First-principles data

crystal  system  functional  remark  isotropic hyperfine parameter a for In-115 [MHz]  smallest-magnitude principal value of the ¹¹⁵In hyperfine tensor [MHz]  ¹¹⁵In hyperfine coupling tensor principal component (intermediate in magnitude) [MHz]  ¹¹⁵In hyperfine coupling tensor principal component (largest in magnitude) [MHz]
amorphous InGaZnO4  In atom (neighbours O at 2.09, 2.10, 2.18, 2.18 and 2.21 Å; nearest metal Zn at 3.26 Å; 4.86 Å from the defect) at an O vacancy (charge +1; the missing O was bonded to 2 In and 1 Ga; nearest metals In at 2.1 Å, In at 2.2 Å, Ga at 3.0 Å, In at 3.2 Å and Ga at 3.5 Å)  r²SCAN  not checked against measurements; a learned potential made the glass; it may ionize in a larger cell; this method's Ga and In couplings were 30 to 70% too small in two measured radicals; the isotropic part lacks core polarization; this form is never the stable one in HSE06  259  253  254  269
amorphous In-Ga oxide (In:Ga = 1:2)  In atom (neighbours O at 2.06, 2.10, 2.31 and 2.32 Å; nearest metal Ga at 3.06 Å; 2.08 Å from the defect) at an O vacancy (charge +1; the missing O was bonded to 2 In and 1 Ga; nearest metals Ga at 1.9 Å, In at 2.1 Å, In at 2.4 Å, Ga at 3.0 Å and Ga at 3.4 Å)  LAK on r²SCAN geometries  not checked against measurements; a learned potential made the glass; the isotropic part lacks core polarization; this form is never the stable one in HSE06  1788  1735  1739  1891
amorphous InGaZnO_x (In/Ga/Zn molar ratio 10/1/1)  In atom (neighbours O at 2.04, 2.17, 2.26, 2.28 and 2.29 Å; nearest metal In at 2.99 Å; 2.83 Å from the defect) at an O vacancy holding one H (charge 0; as H on metal; the missing O was bonded to 4 In; nearest metals In at 1.9 Å, In at 2.3 Å, Zn at 2.6 Å, In at 2.8 Å and In at 2.9 Å)  r²SCAN  not checked against measurements; a learned potential made the glass; it may ionize in a larger cell; this method's Ga and In couplings were 30 to 70% too small in two measured radicals; the isotropic part lacks core polarization; this form is never the stable one in HSE06  1386  1340  1343  1474
amorphous InGaZnO_x (In/Ga/Zn molar ratio 2/3/1)  In atom (neighbours O at 2.11, 2.11, 2.12, 2.19 and 2.25 Å; nearest metal In at 3.14 Å; 2.17 Å from the defect) at an O vacancy (charge +1; the missing O was bonded to 3 In; nearest metals In at 1.7 Å, In at 2.2 Å, In at 2.3 Å, Ga at 3.1 Å and Zn at 3.4 Å)  HSE06 on r²SCAN geometries  not checked against measurements; a learned potential made the glass; this method's Ga and In couplings were 30 to 70% too small in two measured radicals; the isotropic part lacks core polarization; this form is never the stable one in HSE06  385  366  370  418